According to RPBE ΔSCF on r2SCAN+rVV10 geometries, a surface Ir atom (bonded to 9 Ir, and to N of the adsorbate; 0.2 Å above the adsorbate-free surface's top heavy atom; one of 2 alike) beside intact adsorbed Zr(NEtMe)4 on bare Ir(111) (coverage 0.63 per nm²) (remark: its lab check passed, but had no case like this) has an Ir 4f7/2 binding energy (referenced to the Fermi level, calibrated to one measured line) of 60.69 eV and a ΔBE(Ir 4f7/2) vs. the substrate peak of -0.12 eV.